Calculated properties

When the reaction Mo(C6H6)2* → Mo(C6H6)* + C6H6* on Mo(111) is calculated with rev-vdW-DF2 (remark: this method missed its lab check; the path may rise further; only an estimate, as no saddle converged), the reaction barrier measured from the adsorbed reactant is 1.56 eV and the apparent activation energy relative to the gas-phase reactant is 0.14 eV.
When fluorine at the nitrogen position adjacent to magnesium at the gallium position (F_N–Mg_Ga) in gallium(III) nitride (charge 0, spin 1/2, about C1 symmetry, nucleus: F with 1 Mg at 1.99 Å and 2 Ga at 2.02 to 2.03 Å, part of the defect, 2.69 Å from the atom with the most spin) is calculated with r2SCAN on HSE06 geometries (remark: this charge is never the stable one), the atomic spin population (Voronoi partitioning) is 0.121 electrons.
When a neutral In atom on Si's site in H-terminated Si(001)-(2×1) (computational cell spanning 2.36 nm^2) is calculated with HSE06-D3(BJ)//r2SCAN+rVV10 (remark: its k-points omit Γ, so the gap may be too wide), the calculated gap of the thin slab with its surface states (with In in the top atomic layer, without that site's H) is 1.70 eV, the highest occupied level of the slab (with In in the top atomic layer, without that site's H, relative to vacuum) is -5.13 eV and the lowest unoccupied level of the slab (with In in the top atomic layer, without that site's H, relative to vacuum) is -3.43 eV.
When a rocksalt-structured MgO/ZnO superlattice with (111) interfaces (repeat unit of 3 + 1 cation layers, cell fully relaxed in R-3m, pseudocubic a, b, c from shortest to longest, fixed-cell monodomain response at 0 K) is calculated with PBEsol (remark: not checked against measurements; r2SCAN+rVV10 misses the rise in permittivity seen in real (Be,Mg)O films), the average static dielectric constant is 13.1, the cross-plane static dielectric constant κ is 12.0, the εa(0) is 13.1, the static permittivity εb is 13.1 and the c-axis static dielectric constant is 13.1.
When the CH3CH(CH3)NCHCH3* → CH3CH(CH3)NCCH3* + H* step on a θ-CuAl2(101) slab with mixed Al/Cu termination is calculated with optB88-vdW//rev-vdW-DF2 (remark: the same calculation in rev-vdW-DF2 missed its lab check), the reaction barrier measured from the adsorbed reactant is 0.91 eV and the apparent activation energy relative to the gas-phase reactant is -0.50 eV.
We ran DD-PBE0 on HSE06 geometries on calcium at the hafnium position adjacent to interstitial lithium (Ca_Hf–Li_i) in monoclinic hafnia (#14) (charge 0, spin 1/2, about C1 symmetry, nucleus: Hf with 7 O at 2.05 to 2.24 Å, 2.12 Å from the atom with the most spin) (remark: this charge is never the stable one) and found that its atomic spin population (Voronoi partitioning) is -0.006 electrons.
When the bond-breaking step HCOOH* → COOH* + hydrogen adatom on rhodium (211) with a preadsorbed CO density of 9.4 nm⁻² (periodic surface cell of 1.07 square nanometres) is calculated with optB88-vdW//rev-vdW-DF2 (remark: the same calculation in rev-vdW-DF2 missed its lab check on clean surfaces' barriers; the barrier may be too high, as the path starts above the reactants' lowest state; any barrier to entering the layer is left out), the apparent activation energy relative to the gas-phase reactant is 0.28 eV.
When an O atom (neighbours Zn at 1.89 Å (which has 4 O), Zn at 1.98 Å (4 O), In at 2.04 Å (5 O)) in amorphous InGaZnO_x (In/Ga/Zn molar ratio 1/3/2) (sample 8, generated by quenching, no defect introduced, smeared by 1 eV, energy axis anchored to the peak position measured for ZnO) is calculated with r2SCAN with a full core hole (remark: not checked against measurements; a learned potential made the glass), the oxygen K-edge photoabsorption cross section at peak 1 of 3 is 0.85 Mb, the oxygen K-edge photoabsorption cross section at peak 2 of 3 is 0.69 Mb and the O K-edge XANES intensity at the top of peak 3 of 3 (as a cross section) is 0.80 Mb.
When Si on Hf's site near the interface of monoclinic HfO2(001) on amorphous SiO2 (depth 3.9 Å into m-HfO2 measured from interface 1, 7 O neighbours) is calculated with HSE06 (remark: one site in one model; this method missed its lab check), the isotropic 29Si hyperfine splitting constant of the atom bearing the most spin density, in the -1 charge state is -1513.2 MHz.
When the gas-phase protolysis Pt(CH3)2(CO)2 + HI → Pt(CH3)I(CO)2 + CH4 is calculated with ωB97X-D3(BJ), the 298 K reaction entropy at 1 bar is -11.7 J/(mol K) and the vibrational zero-point term in ΔrH is 9.5 kJ mol⁻¹.
When a C atom (in CH3O; bonded to 3 H and O) of reacted HCHO (turned into CH3O (with H from the slab, on Si)) on dimerized (100) surface of Si0.5Ge0.5 with (2×1) periodicity and one hydrogen atom adsorbed on each dimer atom (areal coverage of 0.82 per square nanometer) is calculated with HSE06 ΔSCF on r2SCAN+rVV10 geometries (remark: not checked against measurements; one random arrangement of the alloy; other products may be lower), the shift in C 1s binding energy from that of C bonded to 2 H and O in HCHO vapor is -3.78 eV.
When the band of the O-H stretch of weakly hydrogen-bonded OH bonded to Si (one mode per cell) at the reacting site after the step O-H* + SiH3(NiPr2) → O-SiH3* + HNiPr2 on amorphous SiO2 with 4.1 OH per nm² (1.5 nm² cell) is calculated with PBEsol (remark: not checked against measurements; one small patch, and a learned potential made the glass; the product may have lower forms), the integrated IR absorption intensity per cell, polarised along the surface normal is 11 km/mol.
When cobalt at the yttrium position (Co_Y) in C-type yttria (charge -2, spin 1, on the Y site with 6 O at a mean 2.28 Å, about C1 symmetry, nucleus: O with 3 Y at 2.16 to 2.23 Å, 2.86 Å from the atom with the most spin) is calculated with HSE06, the oxygen-17 hyperfine interaction tensor eigenvalue closest to zero is -2.04 MHz, the intermediate-magnitude principal value of the ¹⁷O hyperfine tensor is -2.15 MHz, the oxygen-17 hyperfine interaction tensor eigenvalue farthest from zero is -6.82 MHz and the core-polarisation term of the isotropic ¹⁷O HFCC is 0.95 MHz.
When a substitutional carbon impurity adjacent to a substitutional sulfur impurity (C_Ge–S_Ge) in germanium (at the measured lattice, charge +1, spin 1/2, about C3v symmetry, nucleus: Ge with 4 Ge at 2.44 to 2.46 Å, 3.52 Å from the atom with the most spin, mean of 3 alike) is calculated with DD-PBE0 on HSE06 geometries (remark: the isotropic part lacks core polarization), the isotropic component of the germanium-73 hyperfine tensor is -11.1 MHz and the ⁷³Ge dipolar hyperfine constant T (A∥ = a_iso + 2T) is -2.30 MHz.
We ran HSE06 on B on C's site next to Mg on Si's site in 4H-SiC (P63mc) (in its lowest form at each charge) (remark: the pair may not be bound; not checked against measurements) and found that its lowest principal value of the force dipole tensor at defect charge q = -3, Fermi level at the top of the valence band (positive when it dilates the crystal) is 17.7 eV, its middle eigenvalue of the elastic dipole tensor, charge state -3, EF at the valence band maximum (positive for lattice expansion) is 17.7 eV and its P1 in the -3 charge state for EF = Ev (elastic dipole principal values ordered P1 ≥ P2 ≥ P3, positive for dilatation of the crystal) is 22.4 eV.
When gaseous ZnI2 (name: zinc diiodide) is calculated with G0W0@ωB97X-D3(BJ)//ωB97X-D3(BJ) (remark: not checked against measurements), the binding energy of occupied level 8 counted down from the HOMO, degenerate levels counted once is 21.6 eV.